[r²SCAN] LiAuSn [P63/mmc]: avg. Bader vol. (Li) = 3.9 Å^3, avg. Bader vol. (Au) = 29.5 Å^3, avg. Bader vol. (Sn) = 24.5 Å^3
[r²SCAN] Pt2PdV [P4/mmm]: nearest-neighbour Pd–Pt distance = 2.75 Å, nearest-neighbour V–Pt distance = 2.75 Å